Computed values

bare Cu(111), C atom (bonded to 3 H and N; one of 6 alike) of intact adsorbed SiMe(NMe2)3, coverage 1.14 per nm² by PBEsol ΔSCF on r2SCAN+rVV10 geometries (remark: not checked against measurements; the hole is probably overscreened in this small cell) => core-level C 1s binding-energy shift (relative to C bonded to 3 H and N in gaseous SiMe(NMe2)3, after adding the adsorbate-free surface's work function) -0.38 eV
β-Si$_{3}$N$_{4}$(0001) slab terminated by 6.0 NH$_{2}$ and 6.0 NH per square nanometer of surface, C atom (in C5H13O2Si; bonded to 3 H and O; 2.1 Å above the adsorbate-free surface's top heavy atom) of the adsorbed product of the step N-H* + Si(nPr)(OMe)3 → N-Si(nPr)(OMe)2* + MeOH, coverage 0.67 × 10¹⁴ cm⁻² by r2SCAN ΔSCF on r2SCAN+rVV10 geometries (remark: not checked against measurements; the product may have lower forms) => core-level C 1s binding-energy shift (relative to C bonded to 3 H and O in gaseous Si(nPr)(OMe)3, a mean over 3 such atoms) -1.53 eV, initial-state part of the C 1s shift (relative to C bonded to 3 H and O in gaseous Si(nPr)(OMe)3, a mean over 3 such atoms) -0.47 eV, final-state (screening) part of the C 1s shift (relative to C bonded to 3 H and O in gaseous Si(nPr)(OMe)3, a mean over 3 such atoms) -1.06 eV
hydroxylated bixbyite In2O3(111), with 3.4 bridging OH per nm², C atom (in C5HF6O2; bonded to H and 2 C) of reacted hexafluoroacetylacetone (enol) (split into C5HF6O2 (on In) and H (on O)), coverage 0.56 per nm² by HSE06 ΔSCF on r2SCAN+rVV10 geometries (remark: not checked against measurements; other products may be lower) => C 1s core-level shift relative to C bonded to H and 2 C in gas-phase Hhfac -2.39 eV
(101) face of alpha-cristobalite SiO$_{2}$ carrying 4.9 hydroxyls per square nanometre as single silanols, C atom (in C6H19N3Sb; bonded to 3 H and N; C-N 1.48 Å; one of 2 alike) of reacted Sb(NMe2)3 (turned into C6H19N3Sb (with H from the slab, on O)), coverage 0.61 × 10¹⁴ cm⁻² by PBEsol ΔSCF on r2SCAN+rVV10 geometries (remark: not checked against measurements; other products may be lower; less sure, as electrons probably drifted into a level that the hole pulls down) => core-level C 1s binding-energy shift (relative to C bonded to 3 H and N in gaseous Sb(NMe2)3) 0.84 eV